1. wurtzite GaN in P63mc, Sb on Ga's site, charge +1, 1 unpaired electron, no free-carrier scattering, 1e20 defects/cm³: r2SCAN + T-matrix and Boltzmann transport (remark: this method missed its lab check on dopants that give free carriers; the defect's scattering is probably a little low; leaves out scattering by the defect's spin or reorientation) 300 K lattice thermal conductivity k_⊥c 65.9 W/(m K), phonon thermal conductivity parallel to the c-axis at T = 300 K 68.8 W/(m K)
2. 4H-carborundum, La_C, 4H crystal, +3 charged defects at 1E20 cm^-3, La relaxes away from the C h-site, no scattering by free electrons or holes: HSE06 (partly with r2SCAN force constants) + T-matrix and Boltzmann transport (remark: the same calculation in r2SCAN missed its lab check on dopants that give free carriers; the defect's scattering is probably a little low; from a small supercell, whose images affect the defect strongly) 300 K lattice thermal conductivity k_⊥c 107 W/(m K), phonon thermal conductivity parallel to the c-axis at T = 300 K 97.9 W/(m K)
3. wurtzite zinc monoxide in P6_3mc, Na_i, direction-averaged, defect charge +1, carrier-phonon scattering not included: r2SCAN + T-matrix and Boltzmann transport (remark: this method missed its lab check on dopants that give free carriers; the defect's scattering is probably a little low) lattice contribution to the thermal conductivity at 300 K with 1 × 10¹⁷ defects per cm³ 48.1 W/(m K), lattice thermal conductivity at 300 K for a defect concentration of 1 × 10¹⁸ cm⁻³ 47.8 W/(m K), κ_lat(300 K) at a defect concentration of 1×10¹⁹ cm⁻³ 45.6 W/(m K), phononic thermal conductivity at 300 K with 1 × 10²⁰ defects per cubic centimeter 33.5 W/(m K), κ_lat(300 K) at a defect concentration of 1×10²¹ cm⁻³ 14.7 W/(m K)
4. IGZO (ZnInGaO4) in R3m, Sc_Ga, ordered model, charge q = 0, n_def = 1×10²⁰ cm⁻³: PBEsol (partly with r2SCAN force constants) + T-matrix and Boltzmann transport (remark: the same calculation in r2SCAN missed its lab check; the real, disordered material conducts heat much less well) phonon thermal conductivity parallel to the c-axis at T = 300 K 16.5 W/(m K)
5. rock-salt magnesium monoxide, P_i, q = -1, without phonon-carrier scattering: HSE06 (partly with r2SCAN force constants) + T-matrix and Boltzmann transport (remark: the same calculation in r2SCAN missed its lab check on dopants that give free carriers; the defect's scattering is probably a little low) lattice contribution to the thermal conductivity at 300 K with 1 × 10¹⁷ defects per cm³ 54.8 W/(m K), lattice thermal conductivity at 300 K for a defect concentration of 1 × 10¹⁸ cm⁻³ 54.3 W/(m K), κ_lat(300 K) at a defect concentration of 1×10¹⁹ cm⁻³ 50.0 W/(m K), phononic thermal conductivity at 300 K with 1 × 10²⁰ defects per cubic centimeter 31.8 W/(m K), κ_lat(300 K) at a defect concentration of 1×10²¹ cm⁻³ 11.7 W/(m K)
6. elemental silicon-I, I_Si, charge state +2, 1 unpaired electron, free-carrier scattering neglected, defect concentration 1 × 10²⁰ cm⁻³: HSE06 (partly with r2SCAN force constants) + T-matrix and Boltzmann transport (remark: the same calculation in r2SCAN missed its lab check on dopants that give free carriers; leaves out scattering by the defect's spin or reorientation; from a small supercell, whose images affect the defect strongly) LTC at 300 K with the defect modelled solely by its mass difference ΔM 77.1 W/(m K), LTC at 300 K with the defect modelled solely by changes in interatomic force constants 74.3 W/(m K)
7. wurtzite aluminium nitride, Cr_i, orientation-averaged, defect charge +3, spin moment 3 μ_B, concentration 1·10²⁰ cm⁻³, neglecting scattering by free electrons and holes: r2SCAN + T-matrix and Boltzmann transport (remark: this method missed its lab check on dopants that give free carriers; the defect's scattering is probably a little low; leaves out scattering by the defect's spin or reorientation) lattice thermal conductivity at 300 K with defect scattering from force-constant changes only (defect mass neglected) 170 W/(m K)
8. zinc-blende aluminum monophosphide, B_P, neutral defect with 2 unpaired electrons: r2SCAN + T-matrix and Boltzmann transport (remark: this method missed its lab check; leaves out scattering by the defect's spin or reorientation; rough, as its electronic state depends on the k-points) lattice contribution to the thermal conductivity at 300 K with 1 × 10¹⁷ defects per cm³ 106 W/(m K), lattice thermal conductivity at 300 K for a defect concentration of 1 × 10¹⁸ cm⁻³ 103 W/(m K), κ_lat(300 K) at a defect concentration of 1×10¹⁹ cm⁻³ 88.4 W/(m K), phononic thermal conductivity at 300 K with 1 × 10²⁰ defects per cubic centimeter 46.5 W/(m K), κ_lat(300 K) at a defect concentration of 1×10²¹ cm⁻³ 14.8 W/(m K)
9. sphalerite zinc telluride, N_Te, q = -1, n_def = 1 × 10²⁰ cm⁻³, no scattering by free carriers: r2SCAN + T-matrix and Boltzmann transport (remark: this method missed its lab check on dopants that give free carriers; the defect's scattering is probably a little low) lattice thermal conductivity κ_L at 300 K for a boundary mean free path of 20 nm 2.34 W/(m K), lattice thermal conductivity κ_L at 300 K for a boundary mean free path of 100 nm 4.60 W/(m K), lattice thermal conductivity κ_L at 300 K for a boundary mean free path of 1000 nm 8.86 W/(m K)
10. zinc-blende boron monophosphide, C_i, neutral charge state: HSE06 (partly with r2SCAN force constants) + T-matrix and Boltzmann transport (remark: the same calculation in r2SCAN missed its lab check; from a small supercell, whose images affect the defect strongly) lattice contribution to the thermal conductivity at 300 K with 1 × 10¹⁷ defects per cm³ 527 W/(m K), lattice thermal conductivity at 300 K for a defect concentration of 1 × 10¹⁸ cm⁻³ 476 W/(m K), κ_lat(300 K) at a defect concentration of 1×10¹⁹ cm⁻³ 321 W/(m K), phononic thermal conductivity at 300 K with 1 × 10²⁰ defects per cubic centimeter 134 W/(m K)
11. alpha-gallium sesquioxide in R-3c, W_Ga, defect charge +3, conc. 1E20 cm-3, w/o free-carrier scattering, directional avg.: PBEsol (partly with r2SCAN force constants) + T-matrix and Boltzmann transport (remark: the same calculation in r2SCAN missed its lab check on dopants that give free carriers; the defect's scattering is probably a little low) LTC at 300 K with the defect modelled solely by changes in interatomic force constants 12.6 W/(m K)
12. rutile SnO2 in P42/mnm, Fe on Sn's site, charge -1, 5 unpaired electrons, no free-carrier scattering, averaged over directions: HSE06 (partly with r2SCAN force constants) + T-matrix and Boltzmann transport (remark: the same calculation in r2SCAN missed its lab check on dopants that give free carriers; the defect's scattering is probably a little low; leaves out scattering by the defect's spin or reorientation) lattice contribution to the thermal conductivity at 300 K with 1 × 10¹⁷ defects per cm³ 47.7 W/(m K), lattice thermal conductivity at 300 K for a defect concentration of 1 × 10¹⁸ cm⁻³ 47.7 W/(m K), κ_lat(300 K) at a defect concentration of 1×10¹⁹ cm⁻³ 47.3 W/(m K), phononic thermal conductivity at 300 K with 1 × 10²⁰ defects per cubic centimeter 43.9 W/(m K), κ_lat(300 K) at a defect concentration of 1×10²¹ cm⁻³ 29.1 W/(m K)
13. alpha-germanium, Cr_Ge, charge state 0, 2 unpaired spins, defect concentration 1e20 cm⁻³: PBEsol (partly with r2SCAN force constants) + T-matrix and Boltzmann transport (remark: the same calculation in r2SCAN missed its lab check; leaves out scattering by the defect's spin or reorientation; from a small supercell, whose images affect the defect strongly; the host's gap nearly or wholly closes in this functional; sensitive to a small gap between the defect's levels) LTC at 300 K with the defect modelled solely by its mass difference ΔM 48.8 W/(m K), LTC at 300 K with the defect modelled solely by changes in interatomic force constants 30.0 W/(m K)
14. cubic boron monoarsenide in F-43m, Ti_B, charge state -1, 2 unpaired electrons, off-site Ti resembling a vacancy-interstitial pair, free-carrier scattering neglected: HSE06 (partly with r2SCAN force constants) + T-matrix and Boltzmann transport (remark: the same calculation in r2SCAN missed its lab check on dopants that give free carriers; leaves out scattering by the defect's spin or reorientation; from a small supercell, whose images affect the defect strongly) lattice contribution to the thermal conductivity at 300 K with 1 × 10¹⁷ defects per cm³ 1530 W/(m K), lattice thermal conductivity at 300 K for a defect concentration of 1 × 10¹⁸ cm⁻³ 1030 W/(m K), κ_lat(300 K) at a defect concentration of 1×10¹⁹ cm⁻³ 316 W/(m K), phononic thermal conductivity at 300 K with 1 × 10²⁰ defects per cubic centimeter 98.8 W/(m K), κ_lat(300 K) at a defect concentration of 1×10²¹ cm⁻³ 42.3 W/(m K)
15. zinc-blende ZnSe in F-43m, N on Se's site, charge -1, no free-carrier scattering, 1e20 defects/cm³: HSE06 (partly with r2SCAN force constants) + T-matrix and Boltzmann transport (remark: the same calculation in r2SCAN missed its lab check on dopants that give free carriers; the defect's scattering is probably a little low) LTC at 300 K with the defect modelled solely by changes in interatomic force constants 14.2 W/(m K)
16. alpha-aluminum(III) oxide in R-3c, Pt_Al, 1E20 defects/cm3 of charge -3, Pt relaxes away from the ideal site, no phonon scattering by carriers, direction-averaged: r2SCAN + T-matrix and Boltzmann transport (remark: this method missed its lab check on dopants that give free carriers; the defect's scattering is probably a little low; may not be converged in the phonon mesh) LTC at 300 K with the defect modelled solely by changes in interatomic force constants 24.0 W/(m K)